Simulation summary

Calculations on hexagonal nickel selenide with PBE yield a K_0 of 118 GPa. Calculations on HgPt3S4 [P2/m] with r2SCAN yield a K_0 of 85 GPa. With r2SCAN, we obtain for Li3Ga7 [R-3m] a K_0 of 48 GPa. Calculations on BBeNi [Cmcm, orthorhombic] with r2SCAN yield a K_0 of 201 GPa. Calculations on SrZn2Ge2 [P-3m1] with r2SCAN yield a K_0 of 53 GPa. With r2SCAN+rVV10, we obtain for Tl2Cu2HfTe4 [C222] a K_0 of 33 GPa. With r2SCAN, we obtain for W3NiB3H [Cmcm] a K_0 of 318 GPa. Calculations on PtSiTa [P6̄2m, hexagonal] with r2SCAN yield a K_0 of 238 GPa. Calculations on WCuB [Cmcm] with PBE yield a K_0 of 235 GPa. With PBE, we obtain for GaNb₃Ti₄ [P4/mmm, tetragonal] a K_0 of 132 GPa. Calculations on scandium arsenate [P2/c, monoclinic] with PBE yield a K_0 of 172 GPa. Calculations on CoF₄Ni [P2₁/c, monoclinic] with r2SCAN yield a K_0 of 136 GPa. With r2SCAN, we obtain for CaF₆NaSc [P3̄, trigonal] a K_0 of 97 GPa. Calculations on PdZn₂Zr [Cmcm, orthorhombic] with r2SCAN yield a K_0 of 131 GPa. With r2SCAN+rVV10, we obtain for rubidium hexaiodostannate [Fm3̄m, cubic] a K_0 of 14 GPa. Calculations on CeNaO₆Ti₂ [Pmc2₁, orthorhombic] with PBE yield a K_0 of 152 GPa.